Computed values

PET-MAD-S 1.6 (machine-learned potential) gives IrRhGe₄ [I4₁/amd] a Voigt–Reuss–Hill shear modulus of 13.64 GPa, a polycrystalline Young's modulus (Hill) of 39.56 GPa, a Poisson's ratio (Voigt–Reuss–Hill average) of 0.451, an aggregate compressional wave velocity VP of 3.993 km/s, a S-wave velocity of the polycrystalline material of 1.198 km/s and a Debye temperature ΘD from the average sound velocity of 157.9 K.

DFT-PBEsol predicts that Fe₂CoPtNi₂(110) [P4mm] (film thickness 7.3 Å) has a vacuum work function of 4.89 eV.

r2SCAN+D3(BJ)+SOC gives In substituting for Zn in Ca3Zn2As4 [C2/m] (1 in 8) (remark: doubtful: it includes the strain energy of another functional's geometry) a ΔE_sub of 0.41 eV.

r2SCAN+rVV10 predicts that Rh₄Ni [I4/m] has an electronic density of states near the Fermi level (within about 0.2 eV) of 1.428 states/eV per atom.

SevenNet-l3i5 (machine-learned potential) gives Be2AlGaSi2N6 [P1] a heat of formation of -1.13 eV per atom.

Experimentally, GaSe (phase not stated) has a band gap of 2.02 eV (298 K). GW (G0W0@PBEsol) predicts that GaSe [Cmcm] has a calculated bandgap energy of 1.49 eV.

r2SCAN+SOC gives a hafnium dopant on a scandium site (Hf_{Sc}) in ScZrRh₂ [P4/mmm] (on 1 of 8 sublattice sites) (remark: doubtful: it includes the strain energy of another functional's geometry) a ΔE_sub of 0.39 eV.

PBEsol+DMFT gives ordered TiTaGe₀.₅Si₀.₅ [P4mm] a largest lasting magnetic moment of any d shell in the paramagnetic regime of 0.205 Bohr magnetons and a maximum instantaneous local moment of a d shell of 1.650 Bohr magnetons.

HSE12s predicts that SrRuSi₂(100) [P2₁/m] (film thickness 9.0 Å) has a calculated bandgap energy of 0.00 eV.

DFT (r2SCAN) predicts that Ta substituting for Sr in tetragonal SrTiO3 [I4/mcm] (1 in 8) has a net spin magnetic moment per cell of 3 Bohr magnetons.

hybrid DFT (HSE06) gives a neutral scandium vacancy defect (Vac_{Sc}) (site 3 of 3) in ordered ScSe₀.₈S₀.₂ [Immm] (periodic cell with 30 atoms) an electronic density of states near the Fermi level (within about 0.4 eV) of 0.449 states/eV per atom.

hybrid DFT (HSE06) gives PbO₂(001) [Pnma] (film thickness 14.1 Å) (remark: doubtful: it includes the strain energy of another functional's geometry) a surface energy σ of 0.91 J m⁻².

hybrid DFT (HSE06) gives the (100) surface of CdZn2S3 [Imm2] (5.8 Å film) a calculated Eg^dir of 3.189 eV.

HSE12 predicts that YbAgBi [P63mc] (remark: doubtful) has an electronic density of states near the Fermi level (within about 0.4 eV) of 0.033 states/eV per atom.

DFT (r2SCAN) predicts that La₃Pt₄Ge₂ [C2/m] has a calculated bandgap energy of 0.00 eV.

MS0 predicts that In₂CrTeO₈(010) [Cmmm] (film thickness 6.9 Å) has a net magnetic moment μ of 0.17 Bohr magnetons per atom.

r2SCAN+D4 gives ordered Hg₀.₆Zn₀.₄Te [R3m] a heat of formation of -0.31 eV per atom.

DFT-PBEsol gives Zn₃GaAlN₄ [Cc] an incompressibility of 99 GPa.

r2SCAN+SOC predicts that BaCu8P4 [P-1] has an electronic density of states near the Fermi level (within about 0.4 eV) of 0.302 states/eV per atom.

AM05 predicts that the (100) surface of NaLaTiO4 [P4/nmm] (5.6 Å film) has a conduction band minimum below the vacuum level of 1.88 eV.

DFT (r2SCAN) predicts that RuNi4Ag3 [P1] has an electronic density of states near the Fermi level (within about 0.4 eV) of 0.966 states/eV per atom, a spin polarization P close to the Fermi level of -60.05 % and a largest single-site spin moment (m_max) of 1.674 Bohr magnetons.

DFT (r2SCAN) predicts that Y substituting for Sc in Sc4C3 [I-43d] (1 in 32) has a lattice parameter along the a axis of 7.229 Å, a mean distance between the dopant and its 3 nearest neighbours of 2.383 Å and a per-atom volume change ΔV/V0 of 1.085 %.

DFT-PBEsol predicts that a (010) film of Ti3V2C5 (about 8 Å thick, with Cr for the outermost Ti) has a vacuum work function of 4.45 eV.

PBEsol+DMFT predicts that a neutral carbon-on-nitrogen antisite defect (C_{N}) in a sheet of CuC₄N₂H₄Cl₂ (periodic cell with 26 atoms) has a largest lasting magnetic moment of any d shell in the paramagnetic regime of 0.727 Bohr magnetons and a maximum instantaneous local moment of a d shell of 0.870 Bohr magnetons.

DFT-PBEsol predicts that Ir₄Co(0001) [R-3m] (film thickness 10.8 Å) has an electronic density of states near the Fermi level (within about 0.2 eV) of 1.247 states/eV per atom, a spin polarization P close to the Fermi level of -10.78 % and a largest single-site spin moment (m_max) of 1.496 Bohr magnetons.

hybrid DFT (HSE06) predicts that a gallium dopant on an arsenic site (Ga_{As}) in Ba₃Ca₃As₂P₄ [P-62m] (on 1 of 6 sublattice sites) has a ΔE_sub of 1.88 eV.

PET-OMat-S (machine-learned potential) gives CaIrNiP₂ [I-4m2] an incompressibility of 121 GPa.

DFT (LDA) predicts that a neutral cadmium-on-sodium antisite defect (Cd_{Na}) (site 2 of 2) in Na₂CdSnCl₆ [R3] (relative to the pure elements, supercell of 30 atoms) (remark: doubtful: it includes the strain energy of another functional's geometry) has a formation enthalpy of 3.28 eV.

DFT (LDA) predicts that the (11-20) surface of BaCaS2 [P63/mmc] (10.4 Å film) has an ionisation energy of 4.08 eV.

hybrid DFT (HSE06) gives a neutral tin vacancy defect (Vac_{Sn}) (site 4 of 4) in Sn₄GeSi₉ [Cm] (relative to the pure elements, supercell of 42 atoms) (remark: doubtful: it includes the strain energy of another functional's geometry) a formation enthalpy of 2.12 eV.

DFT (r2SCAN) gives Ca3Bi2Sb [P63/mcm] (remark: doubtful: the k-mesh, or the interpolation on it, may be too coarse) a lattice parameter along the a axis of 8.368 Å and a lattice parameter c of 6.756 Å.

DFT (r2SCAN) predicts that an arsenic dopant on a phosphorus site (As_{P}) (site 2 of 2) in ordered Ga₀.₆Al₀.₄P₀.₆Sb₀.₄ [Cm] (on 1 of 9 sublattice sites) has a ΔE_sub of 0.10 eV.